Computed values

Calculations on TiAuAl (I4mm) with DFT-LDA (remark: doubtful: it includes the strain energy of another functional's geometry) yield a heat of formation of -0.5 eV atom⁻¹.
With SevenNet-l3i5 (machine-learned potential), we obtain for TiRuAl4 (Cmmm) a heat of formation of -0.4 eV atom⁻¹.